* wurtzite AlN in P63mc, Mn on Al's site, charge +2, spin 1, about C3v symmetry, nucleus: Al with 4 N at 1.86 to 1.98 Å, 3.15 Å from the atom with the most spin, mean of 6 alike: DD-PBE0 on HSE06 geometries quadrupole coupling eQVzz/h of ²⁷Al 8.69 MHz, net spin on the atom (in its Voronoi cell) 0.006 electrons